Formula & Space group & Functional & Formation energy per atom [eV/atom] \\
\hline
TmTlSe2 & R-3m & r2SCAN+rVV10 & -1.59 \\
Ca4SrAs2Te & I4/mcm & PBE & -1.10 \\
LuSCl & Pmmn & PBE & -2.15 \\
AlCoLu & R-3m & r2SCAN & -0.37 \\
FeTe & C2/m & r2SCAN+rVV10 & -0.07 \\
Ga3MoO6 & R-3 & r2SCAN & -1.99 \\
Th3Y4O12 & P-1 & r2SCAN & -3.95 \\
Hf3As6O19F4 & P1 & r2SCAN+rVV10 & -2.20 \\